crystal  system  functional  remark  ΔE‡_rev (adsorbed products → TS) [eV]
α-cristobalite SiO2(101) with 4.9 single silanols per nm²  etch step (*O)SnF3 + HF(g) + H2O(g) → *OH + H2O(g) + SnF4(g) (HF breaking the last Sn-O back bond, with H2O as the proton's relay; once the site has reacted with 2 HF; Sn in place of the reacting Si atom; the site also has a dative bond to *OH), 1.63 nm² cell  rev-vdW-DF2//r2SCAN+rVV10  r2SCAN+rVV10 missed its lab check on barriers; a barrierless path may exist; a higher saddle may lie on the way; other bonds change too; the saddle covers only a later part of the step; the saddle covers only part of the step  0.64